Computed values

intermetallic ThPt3 (space group #221), (2 2 1) slab | DFT (r2SCAN) | vacuum work function: 3.82 eV
intermetallic FePd2Pt (space group #123) | DFT (r2SCAN) | shear modulus G: 75 GPa | Young's modulus of elasticity: 201 GPa
zinc indium nitride (Zn3InN3) (space group #115) | DFT (r2SCAN) | magnetic moment: 0.00 μB/atom
HoPtAu (space group P-62m), (30-32) surface | DFT (r2SCAN) | surface energy: 1.23 J/m^2
palladium scandium telluride (PdScTe3) (space group #194) | r²SCAN+rVV10 | calculated bandgap energy: 0.00 eV
silver zinc ruthenium oxide (Ag2ZnRuO4) (space group #10) | DFT (r2SCAN) | formation energy: -0.91 eV/atom
PbNi2HfO6 (space group R3) | r²SCAN+U | bulk modulus: 172 GPa
nickel titanium oxide (Ni2TiO5) (space group #1) | r²SCAN+U | D_calc: 5.20 g cm⁻³ | density of states at the Fermi level: 0.07 per eV per atom